First-principles data

formula; method; remark; minimum energy thermochemically required for the reaction at 0 K [eV]
fragmentation of a free LaF molecule into La⁺ + F⁻ by inelastic electron scattering; B2GP-PLYP-D3(BJ)//ωB97X-D3(BJ); "not checked against measurements; an atom's spin-orbit lowering may be too small"; 8.85
electron-impact cracking of SiF2(SH) gas to SiF2⁺ + SH + 2e⁻; CCSD(T)//ωB97X-D3(BJ); not checked against measurements; 12.48
F⁻ production by DEA to gas-phase GeF2I2 with GeFI2 as the neutral fragment; ωB97M-V//ωB97X-D3(BJ); not checked against measurements; 1.58
WO2(OH)⁻ formation through loss of neutral OH in DEA to gaseous WO2(OH)2; ωB97M-V//ωB97X-D3(BJ); not checked against measurements; 2.87